Relaxed structures from a DFT study of the gas-phase reaction MoH2Cp2 + Si(NH2)4 → MoH2(NH2)Cp + Si(NH2)3(cyclo[CHCHCHCHCH]); second reactant: a molecular model of an amino group, surface modeled: silicon nitride

They can include metastable forms and fragments. Learned potentials proposed many of the starting structures.

The products' complex (10 C, 20 H, 1 Mo, 4 N and 1 Si atoms, singlet), relaxed in ωB97X-D3(BJ):
36
pbc="F F F"
Mo 0.608 -1.031 -1.782
C -0.538 -0.549 -3.718
H -0.075 -0.133 -4.609
C -1.211 0.19 -2.717
H -1.306 1.274 -2.686
C -1.664 -0.707 -1.723
H -2.22 -0.42 -0.831
C -1.306 -2.045 -2.12
H -1.595 -2.968 -1.619
C -0.595 -1.939 -3.37
H -0.216 -2.761 -3.974
C -2.067 1.877 2.819
H -2.888 1.823 3.537
C -1.055 2.93 2.779
H -1.007 3.777 3.467
C -0.2 2.679 1.754
H 0.661 3.281 1.457
C -0.577 1.394 1.104
H -0.612 1.403 0.004
C -1.823 0.992 1.816
H -2.416 0.102 1.587
H 0.825 0.626 -1.512
H 1.642 -0.751 -3.07
N 2.39 0.45 1.056
H 2.651 0.407 0.081
H 2.922 1.133 1.573
Si 0.776 0.127 1.492
N 2.318 -1.84 -1.239
H 2.594 -2.059 -0.289
H 3.117 -1.949 -1.845
N 0.336 -1.293 0.517
H 0.852 -2.119 0.809
H -0.644 -1.523 0.642
N 0.747 -0.166 3.172
H -0.001 0.186 3.748
H 1.577 -0.399 3.69
